Calculated properties

| Formula | Symmetry | Functional | Remark | Formation energy [eV per atom] |
|---|---|---|---|---|
| Hf2Ti3W2N7 | R3m, no. 160 | LDA | doubtful: it includes the strain energy of another functional's geometry | -1.62 |